Calculations on neutral C in an interstitial position (C_i) in Ca6GePd2 (No. 157) (27-site supercell) with DFT-HSE06 yield a density of states within about 0.4 eV of the Fermi level of 0.394 states/eV per atom.
With DFT-PBEsol, we obtain for a Mo-on-Ti substitution (MoTi) in MnTaTi2 (No. 123) (on 1 of 16 sublattice sites) a density of states within about 0.4 eV of the Fermi level of 1.041 states/eV per atom.
With DFT-HSE06, we obtain for a Se-on-N substitution (SeN) in δ-tungsten mononitride (on 1 of 18 sublattice sites) (remark: doubtful: the cells may differ in a second way, such as a distortion that only some of them made, so their differences needn't come from the stated change) a density of states within about 0.4 eV of the Fermi level of 0.346 states/eV per atom.
Calculations on a Ni-on-Co substitution (NiCo) (14-fold site) in Al6Co5 (No. 12) (on 1 of 15 sublattice sites) with HISS yield a density of states within about 0.4 eV of the Fermi level of 0.237 states/eV per atom.
With DFT-r2SCAN, we obtain for BaSrCa2Cu (P2/m) a density of states within about 0.4 eV of the Fermi level of 0.960 states/eV per atom.
Calculations on HfRuSi2Zr (No. 12) with TPSS yield a density of states within about 0.4 eV of the Fermi level of 0.496 states/eV per atom.
Calculations on Ag substituting for Rh (site 1 of 2) in SrRh2 (P63/mmc) (12.5% Ag) with DFT (LDA) yield a density of states within about 0.4 eV of the Fermi level of 1.081 states/eV per atom.
With DFT-PBEsol, we obtain for a neutral In-on-Ba antisite defect (InBa) in BaInPt4 (No. 216) (24-site supercell) a density of states within about 0.4 eV of the Fermi level of 0.494 states/eV per atom.